First-principles data

r²SCAN+U predicts that platinum chromium oxide (PtCr2O6) in Pnnm, no. 58 (at 300 K) has a grain-interior phonon thermal conductivity parallel to a at 100 nm grain size of 7.8 W/mK, a b-axis lattice thermal conductivity of a single 100 nm grain of 18 W/mK and a phonon thermal conductivity in the c direction inside one 100 nm grain of 13 W/mK.